## CH3CCHC(CH2)O adsorbed on Mo(110)
r²SCAN+rVV10//rev-vdW-DF2 results
remark: the same calculation in rev-vdW-DF2 missed its lab check
formation energy E_f with respect to gaseous CH₄, H₂O and H₂: 2.80 eV

## atomic Ir adsorbed on Ir(111) precovered with 7.8 CO per nm², slab area 1.03 × 10⁻¹⁴ cm² per cell
r²SCAN+rVV10//rev-vdW-DF2 results
remark: the same calculation in rev-vdW-DF2 missed its lab check on clean surfaces
E_f vs. bulk Ir: 2.16 eV
coverage-induced change in adsorption energy from the clean surface (positive if weaker): 0.23 eV

## atomic C adsorbed on Ni/Si-terminated NiSi(010) (axes b < a < c)
RPBE//rev-vdW-DF2 results
remark: the same calculation in rev-vdW-DF2 missed its lab check
formation energy referenced to gas-phase CH₄ and H₂: 2.12 eV

## O-site F dopant in a-InGaZnO₄, Fermi level at the conduction band edge, reference states ½F₂ and ½O₂, oxygen site with original nearest neighbors Ga (1.83 Å) and Zn (1.93, 1.96 Å)
HISS results
remark: a learned potential made the glass; not checked against measurements; one site in one model
E_form, charge state +1: -0.59 eV

## N on O's site in amorphous In-Ga-Zn oxide (In:Ga:Zn = 5:1:6), mean over sites, Fermi level at the conduction band minimum, against ½N2 and ½O2
HSE06 (relaxed in HSE06) results
remark: a learned potential made the glass; not checked against measurements, and a related check on crystals missed
E_form, charge state +1: 5.16 eV
E_form, charge state 0: 4.66 eV
E_form, charge state -1: 4.12 eV

## NH₂ adsorbed on the Ru(0001) surface precovered with 5.9 × 10^14 N atoms/cm², slab area 1.02 × 10⁻¹⁴ cm² per cell
rev-vdW-DF2 results
remark: this method missed its lab check on clean surfaces
formation energy referenced to gas-phase NH₃ and H₂: -0.57 eV
coverage-induced change in adsorption energy from the clean surface (positive if weaker): 0.18 eV

## OCHNCHO adsorbed on Cu(111)
RPBE//rev-vdW-DF2 results
remark: the same calculation in rev-vdW-DF2 missed its lab check
E_f (vs. H₂O(g), CH₄(g), NH₃(g), H₂(g)): 4.52 eV

## O vacancy in the interfacial region of orthorhombic Hf₀.₅Zr₀.₅O₂(100) on amorphous SiO₂, 1.8 Å into the orthorhombic Hf0.5Zr0.5O2 from interface 1, at a site bonded to 2 Hf + 1 Zr, Fermi level at the VBM of orthorhombic Hf0.5Zr0.5O2, against O2 molecules
r²SCAN results
remark: one site in one model; the defect moves or rebonds away from this site; not checked against measurements
E_form(q = +2): -1.73 eV

## interstitial O near the interface of amorphous HfO2 on amorphous InGaZn4O7, 7.1 Å into the amorphous InGaZn4O7 from interface 1, bonded to 1 In + 1 O + 1 Zn at charge 0, bonded to 1 Ga + 1 In + 1 Zn at charge -2, Fermi level at the VBM of amorphous InGaZn4O7, against O2 molecules
HSE results
remark: one site in one model; not checked against measurements
E_form(q = 0): 0.82 eV

## O interstitial in an amorphous In-Ga mixed oxide (In:Ga = 1:1 by moles of metal), peroxo site, q = 0 geometry: d(O–Ga) = 1.91 Å, d(O–In) = 2.34 Å, d(O′–In) = 2.13 and 2.28 Å, E_F = E_C, vs. ½O₂
DD-PBE0 results
remark: a learned potential made the glass; not checked against measurements, and a related check on crystals missed; one site in one model; includes a lasting rearrangement of the glass
E_form, charge state 0: 1.00 eV
E_form, charge state -2: -2.23 eV

## CH₃CH₂CH₂ adsorbate on the Al/Ni-terminated NiAl(110) facet
rev-vdW-DF2 results
remark: this method missed its lab check
formation energy referenced to gas-phase CH₄ and H₂: 2.06 eV

## BHOC(CH₃)(CHC(CH₃)(O)) surface species on Rh(211)
r²SCAN+rVV10//rev-vdW-DF2 results
remark: the same calculation in rev-vdW-DF2 missed its lab check; a bond is so stretched that an adsorbate may be little more than its pieces; some starts fell apart, so it may be short-lived; the slab's lower magnetic state isn't used
E_f (vs. BH₃(g), H₂O(g), CH₄(g), H₂(g)): 1.48 eV

## AlH2(N(CH3)3) adsorbed on Al-terminated θ-CuAl2(001)
r²SCAN+rVV10//rev-vdW-DF2 results
remark: the same calculation in rev-vdW-DF2 missed its lab check
formation energy taking Al(s), CH₄(g), NH₃(g) and H₂(g) as the reference states: 1.43 eV

## Al(N(CH3)2) adsorbed on Al-terminated γ-TiAl(110)
rev-vdW-DF2 results
remark: this method missed its lab check
formation energy taking Al(s), CH₄(g), NH₃(g) and H₂(g) as the reference states: 0.71 eV

## CCHCHCHC adsorbed on Ru/Si-terminated CsCl-type RuSi(110)
rev-vdW-DF2 results
remark: this method missed its lab check
formation energy referenced to gas-phase CH₄ and H₂: 6.49 eV

## adsorbed cyclic CH(SiH₂)CHCHCHCH on the CoSi(100) surface exposing both Co and Si
RPBE//rev-vdW-DF2 results
remark: the same calculation in rev-vdW-DF2 missed its lab check
formation energy E_f with respect to gaseous SiH₄, CH₄ and H₂: 5.62 eV

## SiF3 adsorbed on Si-terminated tetragonal MoSi2(112) precovered with 7.3 Si per nm², 1.24 nm² cell
r²SCAN+rVV10//rev-vdW-DF2 results
remark: the same calculation in rev-vdW-DF2 missed its lab check on clean surfaces; the surface itself rearranges; the layer rearranges into a lower form than its reference; the search may have missed a lower arrangement of the layer
formation energy E_f with respect to gaseous HF, SiH₄ and H₂: -4.99 eV
coverage-induced change in adsorption energy from the clean surface (positive if weaker): -0.05 eV

## F dopant at the O site of amorphous Ga-Zn-O with cation ratio Ga:Zn = 1:5, O site, host d(O–Zn) = 1.93, 1.95, 1.95, 2.02 Å, E_F = E_CBM, μ = ½E(F₂) and ½E(O₂)
HSE results
remark: a learned potential made the glass; not checked against measurements; one site in one model
E_form, charge state +1: -0.03 eV

## SiCl2OCH(CH3)2 adsorbed on Si-terminated C54-TiSi2(111)
RPBE//rev-vdW-DF2 results
remark: the same calculation in rev-vdW-DF2 missed its lab check
formation energy referenced to gas-phase CH₄, H₂O, SiH₄, HCl and H₂: 0.45 eV

## single nitrogen vacancy near the interface of fully strained Al₀.₂₅Ga₀.₇₅N on (0001)-oriented GaN, 3.5 Å into the Al0.25Ga0.75N from interface 1, the Ga face, (0001), of GaN against Al0.25Ga0.75N, at a site bonded to 1 Al + 3 Ga, Fermi level at the VBM of GaN, against N2 molecules
HSE results
remark: one site in one model; not checked against measurements
E_form(q = +3): 0.16 eV
E_form(q = +2): 0.88 eV
E_form(q = +1): 1.38 eV
E_form(q = 0): 4.62 eV
E_form(q = -1): 8.00 eV

## incorporated water (one molecule, as H2O or two hydroxyls) in amorphous In-Ga-Zn-O with [In]:[Ga]:[Zn] = 2:1:3, at a site beside a void where it rests at charge 0 as two hydroxyls, with O bonded to Zn at 2.01 Å, In at 2.18 Å, In at 2.30 Å, and O bonded to Zn at 1.92 Å, In at 2.13 Å, Fermi level at the conduction band minimum, against water vapour
HISS results
remark: a learned potential made the glass; not checked against measurements, and a related check on crystals missed; without dispersion; one site in one model
E_form, charge state 0: -1.02 eV

## an O vacancy near the interface of amorphous Al2O3 on amorphous SiO2, 0.5 Å into the amorphous Al2O3 from interface 2, at a site bonded to 3 Al, Fermi level at the VBM of amorphous Al2O3, against O2 molecules
r²SCAN results
remark: one site in one model; includes a wider rearrangement of the stack; not converged with the cell's size; not checked against measurements
E_form(q = +1): 3.86 eV

## adsorbed CH₃N(CH₂)NH₂ on β-phase Mo₂N(001) with a mixed Mo–N termination
optB88-vdW//rev-vdW-DF2 results
remark: the same calculation in rev-vdW-DF2 missed its lab check
formation energy E_f with respect to gaseous CH₄, NH₃ and H₂: 1.46 eV

## N on O's site in amorphous In-Ga-Zn oxide (In:Ga:Zn = 2:1:2), at an O site originally bonded to Zn at 1.97 Å, In at 2.04 Å, In at 2.09 Å, Fermi level at the conduction band minimum, against ½N2 and ½O2
HSE results
remark: a learned potential made the glass; not checked against measurements, and a related check on crystals missed; one site in one model
E_form, charge state +1: 5.40 eV
E_form, charge state -1: 4.53 eV

## interstitial oxygen in amorphous indium gallium zinc oxide (In:Ga:Zn = 3:2:1), at a site where it rests at charge 0 as a peroxide ion, with O bonded to Ga at 1.94 Å, Ga at 2.00 Å, and O bonded to Zn at 1.97 Å, Zn at 2.35 Å, Fermi level at the conduction band minimum, against ½O2
HSE results
remark: a learned potential made the glass; not checked against measurements, and a related check on crystals missed; one site in one model
E_form, charge state 0: 1.19 eV
E_form, charge state -2: -0.52 eV

## SiHCl2 adsorbed on Si-terminated CoSi2(111) precovered with 5.4 SiCl per nm², 1.12 nm² cell
optB88-vdW//rev-vdW-DF2 results
remark: the same calculation in rev-vdW-DF2 missed its lab check on clean surfaces
formation energy E_f with respect to gaseous HCl, SiH₄ and H₂: -2.37 eV
coverage-induced change in adsorption energy from the clean surface (positive if weaker): 0.28 eV